First-principles data

Task: estimate the HSEsol result for otavite (cadmium(II) carbonate).
Answer: calculated band-gap energy 4.76 eV